{"formula": "a-GaZnO (Ga:Zn = 5:1)", "case": "Ga atom (neighbours O at 1.87, 1.88 and 1.91 Å; nearest metal Zn at 2.96 Å; 1.92 Å from the defect) with the most spin in its sphere at an O vacancy holding one H (charge 0; as H on metal; the missing O was bonded to 2 Ga and 2 Zn; nearest metals Zn at 1.8 Å, Ga at 1.9 Å, Ga at 2.0 Å, Zn at 2.2 Å and Ga at 3.3 Å)", "xc": "HSE06 on r2SCAN geometries", "remark": "not checked against measurements; a learned potential made the glass; it may ionize in a larger cell; this method's Ga and In couplings were 30 to 70% too small in two measured radicals; the isotropic part lacks core polarization; this form is never the stable one in HSE06", "isotropic average Tr(A)/3 of the ⁶⁹Ga hyperfine tensor [MHz]": 3997, "smallest-magnitude principal component of the ⁶⁹Ga HFC tensor [MHz]": 3924, "⁶⁹Ga hyperfine principal value (intermediate in magnitude) [MHz]": 3925, "largest-magnitude principal value of the ⁶⁹Ga hyperfine tensor [MHz]": 4142}